With vdW-DF2, we obtain for ScCo2Si2 (I4/mmm) an atomic volume of 14.4 Å³ per atom. With rev-vdW-DF2, we obtain for ordered In<sub>0.5</sub>Al<sub>0.5</sub>As<sub>0.75</sub>Sb<sub>0.25</sub> (R3m, #160) (under uniaxial strain of +1% in the [1-100] direction) an atomic volume of 28.2 Å³ per atom.